Task: estimate the PBE result for Li3Ga2 (R-3m, no. 166).
Answer: density of states within about 0.2 eV of the Fermi level 0.192 states/eV per atom, Drude plasma energy (mean over directions) 5.556 eV, Drude plasma energy (in the basal plane) 5.798 eV, Drude plasma energy (along c) 5.038 eV, resistivity times mean free path, ρλ (mean over directions) 15.48 10⁻¹⁶ Ω m² and resistivity times mean free path, ρλ (in the basal plane) 14.26 10⁻¹⁶ Ω m²

Task: estimate the RPBE result for PtPdGeSi (Pmc21, no. 26).
Answer: density of states within about 0.2 eV of the Fermi level 0.277 states/eV per atom

Task: estimate the LDA result for ScBN2 (P-6m2, no. 187).
Answer: density of states within about 0.2 eV of the Fermi level 0.427 states/eV per atom and mean Fermi velocity 1.757 10⁵ m/s

Task: estimate the PBE result for Ir4GeSi3 (Pm, no. 6).
Answer: density of states within about 0.2 eV of the Fermi level 0.494 states/eV per atom

Q: What does PBEsol give for IrPt (Pm-3m, no. 221) (constrained to the CoPt lattice)?
A: The density of states within about 0.2 eV of the Fermi level is 1.276 states/eV per atom.

Task: estimate the rSCAN result for a 2D slab of WSnSe4.
Answer: density of states within about 0.2 eV of the Fermi level 0.370 states/eV per atom

Q: What does PBE give for ScCu2PS2 (I4/mmm, no. 139)?
A: The density of states within about 0.2 eV of the Fermi level is 0.738 states/eV per atom.

Q: What does PBE give for GeSi4C5 (Cm) (+4.5% biaxial strain in the (100) plane)?
A: The density of states within about 0.2 eV of the Fermi level is 0.084 states/eV per atom.

Task: estimate the LDA result for NiCuIn3 (P3m1, no. 156) (uniaxially strained by -0.5% along [1-100]).
Answer: density of states within about 0.2 eV of the Fermi level 0.234 states/eV per atom

Q: What does PBE give for IrCo2Ga3 (P4/mmm, no. 123) (under an applied pressure of 6 GPa)?
A: The density of states within about 0.2 eV of the Fermi level is 0.385 states/eV per atom, the spin polarisation near the Fermi level is 27.62 % and the largest spin moment on one atom is 0.321 μB.

Q: What does LDA give for NiAs-type titanium monosulfide (biaxial ε∥ = +0.75%, (0001) plane)?
A: The density of states within about 0.2 eV of the Fermi level is 0.606 states/eV per atom, the mean Fermi velocity is 2.787 10⁵ m/s, the energy relative to the unstrained cell is 1.334 meV/atom and the mean in-plane stress, positive in tension is 1.868 GPa.

Task: estimate the PBE+SOC result for Ni2SSe (P-6m2) (at 4.5 GPa).
Answer: density of states within about 0.2 eV of the Fermi level 0.600 states/eV per atom and mean Fermi velocity 3.825 10⁵ m/s